{"compound": "CuAu-ordered GaAlAs2", "space_group": "P-4m2", "system": "silicon interstitial, ordered alloy, under the most favorable growth conditions for the defect, Δμ_Si = 0 eV relative to the elemental phase", "method": "r2SCAN with HSE06 band edges", "remark": "a lower state may be missing; not checked against measurements", "defect formation energy at the valence band maximum (q = +2) [eV]": 2.26, "defect formation energy at the valence band maximum (q = +1) [eV]": 3.32, "defect formation energy at the valence band maximum (q = 0) [eV]": 4.05, "defect formation enthalpy with the Fermi energy at midgap [eV]": 4.05}
{"compound": "wurtzite BeO", "space_group": "P63mc", "system": "boron interstitial, using elemental reference phases for the atomic chemical potentials", "method": "HSE06", "remark": "a lower state may be missing; the guest may have taken a host atom's site; not checked against measurements", "defect formation energy at the valence band maximum (q = +3) [eV]": -5.74}
{"compound": "ferroelectric LiNbO3", "system": "nickel interstitial, using elemental reference phases for the atomic chemical potentials", "method": "HSE06", "remark": "a lower state may be missing; a hybrid suits this metal reservoir poorly; not checked against measurements", "defect formation energy at the valence band maximum (q = 0) [eV]": 2.82}
{"compound": "Si2CN4", "space_group": "Aea2", "system": "substitutional aluminum impurity at the silicon site, μ_Al − μ_Al(elemental) = -3.26 eV, μ_Si − μ_Si(elemental) = -2.98 eV", "method": "r2SCAN with HSE06 band edges + a polaron self-interaction correction", "remark": "the host itself is unstable; the chemical potentials are unsure; not checked against measurements", "defect formation energy at the valence band maximum (q = 0) [eV]": 1.46}
{"compound": "m-HfO2", "system": "substitutional rhenium impurity at the hafnium site, under the most favourable growth conditions for the dopant, Δμ_Re = 0 eV and Δμ_Hf = -6.48 eV relative to the elemental phases", "method": "r2SCAN with HSE06 band edges", "remark": "not checked against measurements", "defect formation energy at the valence band maximum (q = +3) [eV]": -4.64, "defect formation energy at the valence band maximum (q = +2) [eV]": -3.40, "defect formation energy at the valence band maximum (q = +1) [eV]": -1.57, "defect formation energy at the valence band maximum (q = 0) [eV]": 1.35, "defect formation energy at the valence band maximum (q = -1) [eV]": 5.83, "defect formation energy at the valence band maximum (q = -2) [eV]": 10.90}
{"compound": "wurtzite CdSe", "system": "substitutional hydrogen impurity at the selenium site, under the most favourable growth conditions for the dopant, Δμ_H = -0.71 eV and Δμ_Se = -1.45 eV relative to the elemental phases", "method": "r2SCAN+rVV10 with HSE06 band edges + a hydrogenic model with r2SCAN's band mass", "remark": "not checked against measurements", "defect formation energy at the valence band maximum (q = 0) [eV]": 2.44}
{"compound": "alpha-GeSe", "space_group": "Pnma", "system": "substitutional yttrium impurity at the germanium site, under the most favourable growth conditions for the dopant, Δμ_Y = -4.82 eV and Δμ_Ge = 0 eV relative to the elemental phases", "method": "r2SCAN+rVV10 with HSE06 band edges + a hydrogenic model with r2SCAN's band mass", "remark": "not converged with the cell's size; not checked against measurements", "defect formation energy at the valence band maximum (q = 0) [eV]": 1.74}
{"compound": "InAl7N8", "space_group": "Cm", "system": "substitutional cobalt impurity at the aluminum site, ordered alloy, Wyckoff position 4b coordinated by 4 N atoms at 1.89 Å on average, with Co and Al chemical potentials of -0.07 and -3.06 eV referenced to the pure elements", "method": "r2SCAN with HSE06 band edges", "remark": "the defect may not keep this charge in a larger cell; an unsure finite-size correction; not checked against measurements", "defect formation energy at the valence band maximum (q = +3) [eV]": 0.38}
{"compound": "alpha-Si3N4", "system": "substitutional lithium impurity at the silicon site, Wyckoff 6c, CN = 4 (N), d_avg = 1.74 Å, growth conditions minimizing the formation energy, with μ_Li − μ_Li(element) = -1.62 eV and μ_Si − μ_Si(element) = -1.6 eV", "method": "r2SCAN with HSE06 band edges", "remark": "not checked against measurements", "defect formation energy at the valence band maximum (q = +3) [eV]": 6.47, "defect formation energy at the valence band maximum (q = +2) [eV]": 6.56, "defect formation energy at the valence band maximum (q = 0) [eV]": 6.95, "defect formation energy at the valence band maximum (q = -1) [eV]": 8.10}
{"compound": "ZrO2", "space_group": "Pca21", "system": "interstitial C, with the pure elements as reservoirs", "method": "HSE06", "remark": "a lower state may be missing; not checked against measurements", "defect formation energy at the valence band maximum (q = -2) [eV]": 13.06}
{"compound": "α-SnO", "space_group": "P4/nmm", "system": "tantalum interstitial, best-case growth conditions for incorporation, μ_Ta = -3.77 eV with the elemental standard state as zero", "method": "r2SCAN+rVV10 with HSE06 band edges", "remark": "an unsure finite-size correction; a lower state may be missing; not checked against measurements", "defect formation energy at the valence band maximum (q = +2) [eV]": 5.53, "defect formation energy at the valence band maximum (q = +1) [eV]": 5.66, "defect formation energy at the valence band maximum (q = 0) [eV]": 5.88, "defect formation energy at the valence band maximum (q = -1) [eV]": 6.92, "defect formation enthalpy with the Fermi energy at midgap [eV]": 5.80}
{"compound": "tetragonal perovskite BaTiO3", "system": "sodium interstitial, best-case growth conditions for incorporation, μ_Na = 0 eV with the elemental standard state as zero", "method": "r2SCAN with HSE06 band edges + a hydrogenic model with r2SCAN's band mass", "remark": "the perfect host is probably unstable at 0 K; a lower state may be missing; not checked against measurements", "defect formation energy at the valence band maximum (q = 0) [eV]": 3.07}